First-principles data

PBEsol gives ordered BiTe$_{0.5}$Se$_{0.5}$ [R-3m] a minimum optical phonon frequency ω$_{min}$ at the Γ point (imaginary modes negative) of 62.98 1/cm.

PBE gives the (100) surface of GaAl2As3 [Imm2] (12.1 Å film) an ionization potential (IP) of 5.18 eV.

PBE predicts that a neutral As-on-Se antisite in GeAlAsSe [P4/mmm] (32-atom cell) has a DOS within ~0.4 eV of E$_F$ of 0.248 states/eV per atom.

revTPSS gives a neutral tin vacancy (site 1 of 4) in Sn$_2$SiGe$_3$ [P3m1] (relative to the pure elements, supercell of 36 atoms) (remark: doubtful: it includes the strain energy of another functional's geometry) a defect formation energy of 1.82 eV.

PBEsol predicts that In4Al4AsN7 [P3m1] has a D$_{calc}$ of 5.408 g/cm3, a ⟨d$_{NN}$⟩ of 1.997 Å, a unit-cell parameter a of 3.406 Å, a cell length c of 22.62 Å, a mean separation ⟨d⟩ between nitrogen and its 4 closest neighbors of 2.062 Å and a mean separation ⟨d⟩ between arsenic and its 4 closest neighbors of 2.415 Å.

MACE-MPA-0 (machine-learned potential) predicts that NiCuAl$_3$ [P3m1] has an elastic modulus C$_{44}$ of 74.14 GPa.

SevenNet-l3i5 (machine-learned potential) predicts that Fe$_2$Pt$_8$Co$_5$Ni [I-42m] has a Hill shear modulus of 52.32 GPa, an E$_{Hill}$ of 145.7 GPa, a highest phonon frequency at q = 0 for the cell used in the calculation of 276.7 1/cm, a ΔH$_{mix}$ relative to FePt$_4$Ni$_3$ (P-4m2) and FePt$_4$Co$_3$ (P-4m2) of 10.81 meV/atom, a VRH Poisson's ratio of 0.393 and a longitudinal sound speed in the polycrystalline material of 4.321 km/s.

PBE gives the (001) surface of Ta2NbC3 [Immm] (4.8 Å film) a DOS within ~0.2 eV of E$_F$ of 0.715 states/eV per atom.

PET-OMat-S (machine-learned potential) predicts that a neutral P vacancy (site 1 of 3) in Ga2NP [P3m1] (36-atom cell, from the pure elements) has a defect formation energy of 1.35 eV.

r2SCAN predicts that a (11-20)-oriented surface of Li$_2$Si [R-3m] (4.3 Å thin film) (remark: doubtful: it includes the strain energy of another functional's geometry) has a surface energy γ of 0.64 J m-2.

rVV10 predicts that a 2D slab of Sc$_2$Se$_2$Te [R-3m] (layer count 1) has a cleavage energy of 0.33 J m-2.

PBE+D3(BJ) gives ordered Ga$_{0.2}$Al$_{0.8}$As [R3m] an electron effective mass of 0.09 m_e.

revPBE predicts that Sn$_2$SiGe$_3$N$_8$ [Pm] has an electron effective mass of 0.24 m_e.

PBE+D3(BJ) gives Mo$_4$SSe$_3$Te$_4$ [P3m1] a unit-cell parameter a of 3.368 Å and a cell length c of 26.30 Å.

PBE gives a neutral nitrogen vacancy in Nb$_2$CN [Imm2] (relative to the pure elements, supercell of 32 atoms) a defect formation energy of 3.19 eV.

PET-OMat-S+D3(BJ) (machine-learned potential) gives a neutral aluminum antisite on the antimony site in In$_3$AlP$_3$Sb [Amm2] (relative to the pure elements, supercell of 32 atoms) a defect formation energy of 2.21 eV.